| compound | symmetry | method | E_f [eV atom⁻¹] |
|---|---|---|---|
| Mo2P3 | C2/m | DFT (PBEsol) | -0.60 |